compound, symmetry, case, functional, remark, highest Γ-point phonon frequency [cm⁻¹]
ordered Sn0.375Ge0.25Si0.375, P3m1, -, PBEsol, without LO-TO splitting, 363
Ti2RuZn, P4/mmm, +1% uniaxial strain along [001], r2SCAN, without LO-TO splitting, 309
RuAl2, I4/mmm, +2.25% uniaxial strain parallel to [001], AM05+SOC, without LO-TO splitting, 440
RhAgCu2, Pmm2, -, HSE06, without LO-TO splitting, 220
MgZn3Zr4Rh4, I4mm, -, PET-OMat-S (machine-learned potential), without LO-TO splitting, 291
AgGa2AsSe2, I-4m2, -, r2SCAN, without LO-TO splitting, 273
Ti2PdAg, Fm-3m, cell parameters taken from Sc2PdAg, MACE-MPA-0 (machine-learned potential), without LO-TO splitting, 152
Ta2Se, P4/nmm, -, optB88-vdW, without LO-TO splitting, 204